Task: estimate the r²SCAN result for Ag<sub>5</sub>As in #8.
Answer: arsenic electric field gradient (V<sub>zz</sub>) 7.13 ×10²¹ V/m², arsenic electric field gradient (EFG) asymmetry parameter 0.49, As quadrupolar coupling magnitude 53.7 MHz and highest ν<sub>NQR</sub>(As) 27.9 MHz

Q: What does r²SCAN give for Ir<sub>6</sub>MnTi<sub>5</sub> in #10?
A: The plasma energy is 2.60 eV, the √⟨v_F²⟩ is 2.34 ×10⁵ m/s, the ρ<sub>0λ</sub> product is 19.4 ×10⁻¹⁶ Ω m², the smallest principal plasma frequency is 2.30 eV, the ω<sub>p</sub>,max is 3.05 eV and the ρ<sub>0λ</sub> along the best axis is 14.1 ×10⁻¹⁶ Ω m².